DFT results

| Formula | Space group | Case | Method | Remark | Result |
|---|---|---|---|---|---|
| HgMnTe2 | P-4m2 | - | PET-OMat-S (machine-learned potential) | not the ground state | elastic constant C44 16.78 GPa |
| AlInGa₂As₄ | No. 115 | - | DFT-PBEsol | - | calculated minimum direct band gap 0.343 eV |
| CdZnTe₂ | No. 115 | - | SCAN | - | formation energy from the elements -0.47 eV per atom |
| SrZrO₂Te | No. 123 | - | r²SCAN+D3(BJ) | - | atomic volume 21.1 A^3/atom |
| Cu2InGaO4 | P-3m1 | -2.4% uniaxial strain along [1-100] | DFT-PBEsol | - | lattice parameter a 3.089 Å; unit cell dimension c 11.59 Å; mass density 6.408 g/cm³; mean nearest-neighbour distance 1.893 Å; minimum distance from O to its nearest neighbors 1.833 Å; maximum distance from O to its first-shell neighbors 2.056 Å |
| SnSiO₄ | No. 69 | - | DFT-PBE | - | atomic volume 23.3 A^3/atom |
| Mo₂GeSi₃ | No. 39 | - | PET-OMAD-S (machine-learned potential) | - | incompressibility 194 GPa |
| Ag₂BiO₃ | No. 7 | - | DFT-r2SCAN | - | electron effective mass 1.81 m0 |